DFT results

crystal	system	functional	remark	result
the reaction Mo(NH3)(CO)2* → Mo(CO)2* + NH3* on Mo/N-terminated β-Mo2N(001)	-	harmonic transition-state theory on r2SCAN+rVV10//rev-vdW-DF2	the same calculation in rev-vdW-DF2 missed its lab check on barriers; the surface itself rearranges; the program warned about an electronic state	log₁₀(k_−1/s⁻¹), reverse step, per site with θ = 1 for each reacting adsorbate, T = 300 °C 3.0
NH₃* + Cl* → NH₂* + HCl* over Mo(110) at an Cl precoverage of 8.9 per nm²	1.12 nm² cell	harmonic transition-state theory on rev-vdW-DF2	this method missed its lab check on clean surfaces' barriers; the barrier may be too high, as the path starts above the reactants' lowest state; the layer rearranges into a higher form than its reference, and a lower one may exist	log₁₀(k_−1/s⁻¹), reverse step, per site with θ = 1 for each reacting adsorbate, T = 300 °C 8.2
the reaction AlH2(acac)* → AlH(acac)* + H* on Al/Co-terminated CoAl(110)	acac: acetylacetonate	harmonic transition-state theory on rev-vdW-DF2	this method missed its lab check on barriers	log₁₀(k_−1/s⁻¹), reverse step, per site with θ = 1 for each reacting adsorbate, T = 300 °C 11.9; log10 of the reaction probability per gas-surface collision at 300 °C 0.0
SiF₂I* → SiFI* + F* on Ni/Si-terminated NiSi(111)	-	harmonic transition-state theory on RPBE//rev-vdW-DF2	the surface itself rearranges; an adsorbate has partly split	log₁₀(k_−1/s⁻¹), reverse step, per site with θ = 1 for each reacting adsorbate, T = 300 °C 2.1
fragmentation of adsorbed CH₃NH into CH₃ and NH adspecies on Si-terminated TiSi₂(111), Strukturbericht C54	-	harmonic transition-state theory on r2SCAN+rVV10//rev-vdW-DF2	the same calculation in rev-vdW-DF2 missed its lab check on barriers; a lower minimum than the products' lies just after the saddle	log₁₀(k_−1/s⁻¹), reverse step, per site with θ = 1 for each reacting adsorbate, T = 300 °C -6.5
elementary step MoI₄* + SiCl₃* → MoI₃* + SiCl₃I* on Si-terminated Mo₃Si(110)	-	harmonic transition-state theory on r2SCAN+rVV10//rev-vdW-DF2	the same calculation in rev-vdW-DF2 missed its lab check on barriers; an adsorbed state has a lower form, perhaps behind a barrier; a lower minimum than the products' lies just after the saddle	log₁₀(k_−1/s⁻¹), reverse step, per site with θ = 1 for each reacting adsorbate, T = 300 °C 10.5
elementary step Al(C₂H₅)₂* + RhF₆* → Al(C₂H₅)₂F* + RhF₅* on Al/Rh-terminated RhAl(110)	-	harmonic transition-state theory on RPBE//rev-vdW-DF2	only an estimate, as no saddle converged	log₁₀(k_−1/s⁻¹), reverse step, per site with θ = 1 for each reacting adsorbate, T = 300 °C -21.8
CH₃I(ads) → CH₃(ads) + I(ads) on hexagonal MoSi₂(101̄1) (Si termination)	-	harmonic transition-state theory on RPBE//rev-vdW-DF2	the surface itself rearranges	log₁₀(k_−1/s⁻¹), reverse step, per site with θ = 1 for each reacting adsorbate, T = 300 °C -7.1
SiH₄* -> SiH₃* + H* on PtSi(011) with Si termination, in the b < a < c setting	-	harmonic transition-state theory on RPBE//rev-vdW-DF2	-	log₁₀(k_−1/s⁻¹), reverse step, per site with θ = 1 for each reacting adsorbate, T = 300 °C -2.9; log10 of the reaction probability per gas-surface collision at 300 °C -7.8
AlH(CH₃)* → Al(CH₃)* + H* on Al/Ir-terminated IrAl(110)	-	harmonic transition-state theory on optB88-vdW//rev-vdW-DF2	the same calculation in rev-vdW-DF2 missed its lab check on barriers	log₁₀(k_−1/s⁻¹), reverse step, per site with θ = 1 for each reacting adsorbate, T = 300 °C 10.7
the reaction Si3H8* → SiH3SiHSiH3* + H* on Si-terminated CoSi2(111) precovered with 16.1 Si per nm²	1.12 nm² cell	harmonic transition-state theory on RPBE//rev-vdW-DF2	-	log₁₀(k_−1/s⁻¹), reverse step, per site with θ = 1 for each reacting adsorbate, T = 300 °C 0.3; log10 of the reaction probability per gas-surface collision at 300 °C -12.0
the reaction RhCp(CO)2* + O* → Rh(cyclo[CCHCHCHCH])(CO)2* + OH* on Rh(211)	-	harmonic transition-state theory on optB88-vdW//rev-vdW-DF2	the same calculation in rev-vdW-DF2 missed its lab check on barriers; the barrier may be far too high, as the path may not begin at the reactant's lowest pose	log₁₀(k_−1/s⁻¹), reverse step, per site with θ = 1 for each reacting adsorbate, T = 300 °C 0.2
SiHI₂(a) → SiI₂(a) + H(a) on the Si-terminated (101̄2) face of NbSi₂	-	harmonic transition-state theory on r2SCAN+rVV10//rev-vdW-DF2	the same calculation in rev-vdW-DF2 missed its lab check on barriers; the surface itself rearranges	log₁₀(k_−1/s⁻¹), reverse step, per site with θ = 1 for each reacting adsorbate, T = 300 °C 6.3
O–O bond breaking (O₂* → 2 O*) on Ru(0001) at an acac precoverage of 2.5 per nm²	1.59 nm² cell, acac: acetylacetonate	harmonic transition-state theory on RPBE//rev-vdW-DF2	the barrier may be far too high, as the top wasn't joined to the reactant; no saddle, as the path falls straight to the products	log₁₀(k_−1/s⁻¹), reverse step, per site with θ = 1 for each reacting adsorbate, T = 300 °C -20.3
the reaction Si2H6* → SiH3SiH2* + H* on Si-terminated Mo5Si3(110)	-	harmonic transition-state theory on r2SCAN+rVV10//rev-vdW-DF2	the same calculation in rev-vdW-DF2 missed its lab check on barriers; it probably has a faster way to split; no saddle, as the path falls straight to the products; a reactant or product has no intact minimum	log₁₀(k_−1/s⁻¹), reverse step, per site with θ = 1 for each reacting adsorbate, T = 300 °C 5.4
splitting of chemisorbed WO₂I into adsorbed WOI and an oxygen adatom on Si-terminated WSi₂(112) with the tetragonal structure	-	harmonic transition-state theory on rev-vdW-DF2	this method missed its lab check on barriers; the surface itself rearranges; the saddle has no imaginary mode on a rigid slab	log₁₀(k_−1/s⁻¹), reverse step, per site with θ = 1 for each reacting adsorbate, T = 300 °C 3.5